* Si: silicon with 2 C and 2 O added, structure ea9b33: PBEsol net change in energy since the start -0.02 eV